Within HSE06 hybrid DFT, the (11-20) face of CuGdO2 in R-3m (7.2 Å film) is found to have a net magnetization of 1.75 μB/atom.

The (11-20) face of Co2TiP2 in P-3m1 (3.6 Å film) was studied in PBEsol+SOC (remark: doubtful: the result may owe much to the strain of another method's geometry), where its net magnetization equals 0.49 μB/atom.

Within optB88-vdW, the (11-20) surface of RbCrSe2 in R-3m (3.8 Å film) is found to have a net magnetization of 0.75 μB/atom.

Within r2SCAN meta-GGA, the (100) face of PdCo3Fe4 in I4/mmm (3.8 Å film) is found to have a net magnetization of 2.29 μB/atom.